Simulation summary

[HSE] YFe2GeSi (No. 107) (remark: doubtful: the run may have ended in a false, metastable or unconverged electronic or spin state): volume per atom = 15.7 Å³/atom
[r²SCAN+D3(BJ)] Mo2S2SeTe (No. 8), +2% biaxial strain in the (100) plane, other dimensions held: calculated energy gap = 0.56 eV
[rMS-RPBEl] YCu2GeSi (No. 107): average DOS within approximately ±0.2 eV of the Fermi level = 0.230 states/eV per atom
[PBEsol+DMFT] NbAgCo3Ni (No. 160): maximum dynamically screened moment of a d shell in the paramagnetic state = 0.532 μB, largest instantaneous d-shell magnetic moment = 1.772 μB, quasiparticle mass enhancement = 1.883
[PET-OMat-S (machine-learned potential)] YAgGe2S4 (No. 10): K_0 = 67 GPa
[r²SCAN] Ga4SnAs2Se (I-42m): directionally averaged hole effective mass (harmonic mean) = 0.141 mₑ
[SevenNet-l3i5 (machine-learned potential)] Na2MoO2Se2 (No. 15) (remark: doubtful: it relaxed to a cell whose proportions differ from the given one's by over 8%): Voigt–Reuss–Hill shear modulus = 6.34 GPa, isotropic Young's modulus in the Voigt–Reuss–Hill (VRH) scheme = 17.29 GPa, Poisson's ratio (Voigt–Reuss–Hill average) = 0.363, speed of sound (longitudinal, polycrystalline) = 3.025 km s⁻¹, aggregate shear-wave velocity V_S = 1.402 km s⁻¹, Debye temperature from elastic constants = 162.1 K
[r²SCAN] BaCuZn3 (I4mm), on the lattice of BaPtZn3: nearest-neighbor distance averaged over all atoms = 2.738 Å, average of the 5 shortest interatomic distances from the Cu site = 2.585 Å